{"formula": "As6S5", "sg": "P1", "case": "non-spin-polarized", "xc": "r2SCAN+rVV10", "ρ_calc [g/cm^3]": 3.53, "E_coh per atom [eV atom⁻¹]": 3.18}